zero-bias MIM junction of FE Hf0.5Zr0.5O2(001) (Pca2_1) with Mo(110) on both sides, 8 cation planes thick, ordered alloy, bcc Mo strained to fit the film, abrupt single-domain model, polarization counted from cubic fluorite, with Nb in place of all the outermost cations and 1/2 O added for each outermost cation at its top interface | LDA on r2SCAN+rVV10 geometries (remark: not checked against measurements; such voltages were far off in lab checks, mostly with the wrong sign) | built-in voltage (top electron barrier minus bottom, at zero displacement field) 0.39 V